DFT results

Within r²SCAN+rVV10, Y,F-codoped polar orthorhombic HfO2 (Pca2₁) with Y on 3.12% of cation sites and F on 1.56% of anion sites (stress-free, one quasi-random Hf31YO63F cell, single domain, axis 1 the long one and 3 along the polarization as counted from fluorite) (remark: not checked against measurements) is found to have a stiffness tensor element c11 of 404 GPa, a stiffness tensor element c22 of 413 GPa, a stiffness tensor element c33 of 401 GPa, a stiffness tensor element c23 of 134 GPa, a stiffness tensor element c13 of 119 GPa and a stiffness tensor element c12 of 156 GPa.